We ran PET-OMAD-S (machine-learned potential) on tetragonal Cu₃Sc₃SiSe₈ (P4̄) (-3.6% biaxial strain parallel to (001)) and found that its energy relative to the unstrained cell is 4.263 meV/atom and its mean in-plane stress, positive in tension is -0.770 GPa.
When BeMgZn2S4 (P-42m) (-0.5% biaxial strain in the (100) plane) is calculated with PET-OMat-S (machine-learned potential), the energy relative to the unstrained cell is 0.280 meV/atom and the mean in-plane stress, positive in tension is -0.470 GPa.
We ran r2SCAN on hexagonal CuF₃ (P6₃22) (-3% biaxial strain parallel to (101̄0), zero out-of-plane strain) and found that its energy relative to the unstrained cell is 13.89 meV/atom and its mean in-plane stress, positive in tension is -7.477 GPa.
We ran PBEsol on monoclinic Cd₃HgZn₂Te₆ (Cm) (+1% biaxial strain parallel to (100)) and found that its energy relative to the unstrained cell is 0.920 meV/atom and its mean in-plane stress, positive in tension is 0.457 GPa.
We ran rigid-ion Morse (force field) on rutile GeO2 (P42/mnm) (+1.6% uniaxial strain along [110]) and found that its energy relative to the unstrained cell is 3.127 meV/atom and its uniaxial stress, positive in tension is 6.518 GPa.
When HgGeS (P3m1) (+2.4% biaxial strain in the (0001) plane, other dimensions held) is calculated with optB86b-vdW, the energy relative to the unstrained cell is 5.484 meV/atom and the mean in-plane stress, positive in tension is 1.408 GPa.
We ran MACE-MPA-0 (machine-learned potential) on scheelite SrWO4 (I41/a) (+0.75% uniaxial strain along [110]) and found that its energy relative to the unstrained cell is 0.216 meV/atom and its uniaxial stress, positive in tension is 0.598 GPa.
When monoclinic Ga₂SeTe₂ (Cc) (-1.5% biaxial strain parallel to (010), zero out-of-plane strain) is calculated with MACE-MPA-0 (machine-learned potential), the energy relative to the unstrained cell is 2.671 meV/atom and the mean in-plane stress, positive in tension is -0.963 GPa.
We ran PET-OMAD-S (machine-learned potential) on rhombohedral Mn (R3̄m) (+2% biaxial strain parallel to (0001)) and found that its energy relative to the unstrained cell is 12.80 meV/atom and its mean in-plane stress, positive in tension is 9.227 GPa.
When triclinic Sr₄ZrPb₃O₁₂ (P1̄) (+0.8% biaxial strain parallel to (010)) is calculated with PBEsol, the energy relative to the unstrained cell is 1.215 meV/atom and the mean in-plane stress, positive in tension is 1.674 GPa.
We ran PBEsol on Sr3Ca3GeO8 (C2/m) (-3% biaxial strain in the (001) plane) and found that its energy relative to the unstrained cell is 22.02 meV/atom and its mean in-plane stress, positive in tension is -8.332 GPa.
We ran r2SCAN+D3(BJ) on trigonal ordered GaAs₀.₅Sb₀.₅ (P3m1) ([112̄0] axis strained uniaxially by +2.4%) and found that its energy relative to the unstrained cell is 4.063 meV/atom and its uniaxial stress, positive in tension is 2.194 GPa.
When rhombohedral KAlSbH (R3m) (+2% biaxial strain parallel to (0001), zero out-of-plane strain) is calculated with PBEsol, the energy relative to the unstrained cell is 5.270 meV/atom and the mean in-plane stress, positive in tension is 1.628 GPa.
When wolframite-type ScTaO₄ (P2/c) ([010] axis strained uniaxially by -2%) is calculated with vdW-DF-cx, the energy relative to the unstrained cell is 2.181 meV/atom and the uniaxial stress, positive in tension is -3.019 GPa.
When Cs3AgTe (P63/m) (-1% uniaxial strain along [0001]) is calculated with LDA, the energy relative to the unstrained cell is 0.447 meV/atom and the uniaxial stress, positive in tension is -0.355 GPa.
When rhombohedral ordered Hg₀.₄Cd₀.₆S₀.₈Se₀.₂ (R3m) (+3% biaxial strain parallel to (0001)) is calculated with vdW-DF2, the energy relative to the unstrained cell is 10.79 meV/atom and the mean in-plane stress, positive in tension is 1.982 GPa.
We ran MACE-MPA-0 (machine-learned potential) on orthorhombic VMnIrNi (Pmmm) ([100] axis strained uniaxially by -2%) and found that its energy relative to the unstrained cell is 3.004 meV/atom and its uniaxial stress, positive in tension is -3.488 GPa.
We ran GFN1-xTB (tight binding) on zincblende GaN (-3% biaxial strain parallel to (110)) and found that its energy relative to the unstrained cell is 15.28 meV/atom and its mean in-plane stress, positive in tension is -6.535 GPa.
When monoclinic K₂ScSbTe₃S (Pm) ([001] axis strained uniaxially by +2.4%) is calculated with PBEsol, the energy relative to the unstrained cell is 2.215 meV/atom and the uniaxial stress, positive in tension is 0.949 GPa.
When β1-Cu₃Al ([001] axis strained uniaxially by -1%) is calculated with r2SCAN (remark: doubtful: the k-mesh, or the interpolation on it, may be too coarse), the energy relative to the unstrained cell is 0.183 meV/atom and the uniaxial stress, positive in tension is -0.375 GPa.
When monoclinic ordered SrZr₀.₅Ti₀.₅O₃ (C2/m) (-1.6% biaxial strain parallel to (001)) is calculated with r2SCAN, the energy relative to the unstrained cell is 6.571 meV/atom and the mean in-plane stress, positive in tension is -5.177 GPa.
When stannite Cu₂HgSnTe₄ (+2.25% biaxial strain parallel to (001)) is calculated with r2SCAN+D3(BJ)-ATM, the energy relative to the unstrained cell is 4.957 meV/atom and the mean in-plane stress, positive in tension is 1.155 GPa.
When rhombohedral Na₃Ag₃Sb₂ (R3̄m) (uniaxial [0001] strain of +2%, laterally clamped) is calculated with vdW-DF2, the energy relative to the unstrained cell is 1.028 meV/atom and the uniaxial stress, positive in tension is 0.644 GPa.
When trigonal HfSnS₂Se₂ (P3̄m1) (-1.5% biaxial strain parallel to (0001), zero out-of-plane strain) is calculated with LDA, the energy relative to the unstrained cell is 5.331 meV/atom and the mean in-plane stress, positive in tension is -2.580 GPa.
We ran MACE-MPA-0 (machine-learned potential) on trigonal BeZnS₂ (P3m1) ([11̄00] axis strained uniaxially by -1%) and found that its energy relative to the unstrained cell is 0.555 meV/atom and its uniaxial stress, positive in tension is -1.023 GPa.
We ran PET-OMAD-S+D3(BJ) (machine-learned potential) on Na3InI2Cl4 (P-1) (+1% biaxial strain in the (001) plane) and found that its energy relative to the unstrained cell is 0.446 meV/atom and its mean in-plane stress, positive in tension is 0.282 GPa.
We ran r2SCAN on tetragonal Ba₃Hf₂O₇ (I4/mmm) (+1.5% biaxial strain parallel to (100), zero out-of-plane strain) and found that its energy relative to the unstrained cell is 6.892 meV/atom and its mean in-plane stress, positive in tension is 4.424 GPa.
When wurtzite BN ([11̄00] axis strained uniaxially by -2.4%) is calculated with GFN1-xTB (tight binding), the energy relative to the unstrained cell is 9.566 meV/atom and the uniaxial stress, positive in tension is -21.86 GPa.
We ran PBEsol on LiIrSe2 (R-3m) (+3% biaxial strain in the (11-20) plane) and found that its energy relative to the unstrained cell is 10.62 meV/atom and its mean in-plane stress, positive in tension is 3.023 GPa.
We ran MACE-MPA-0 (machine-learned potential) on Cu3N (Pm-3m) (+3% uniaxial strain along [111]) and found that its energy relative to the unstrained cell is 2.447 meV/atom and its uniaxial stress, positive in tension is 1.962 GPa.
We ran r2SCAN on trigonal BaTiP₂S₈ (P3̄) (+4.5% biaxial strain parallel to (0001), zero out-of-plane strain) and found that its energy relative to the unstrained cell is 24.63 meV/atom and its mean in-plane stress, positive in tension is 3.496 GPa.
We ran HSE06 on hexagonal Ba₂LiAuAs₂ (P6̄m2) (+2% biaxial strain parallel to (101̄0)) and found that its energy relative to the unstrained cell is 6.013 meV/atom and its mean in-plane stress, positive in tension is 1.724 GPa.